First-principles data

monoclinic hafnium dioxide in #14, silicon at the hafnium position neighboring silicon at the hafnium position, charge +1, spin 1/2, about C1 symmetry, nucleus: Hf with 7 O at 2.01 to 2.27 Å, 2.27 Å from the atom with the most spin; PBEsol on HSE06 geometries (remark: the isotropic part lacks core polarization); ¹⁷⁷Hf Fermi contact hyperfine interaction -14.9 MHz; ¹⁷⁷Hf anisotropic hyperfine parameter b (A∥ = a + 2b) -0.74 MHz